cubic Al4AsP3 in P-43m, #215 by PBE (remark: doubtful: it includes the strain energy of another functional's geometry) → energy of mixing from AlAs and AlP in the F-43m structure 5.747 meV/atom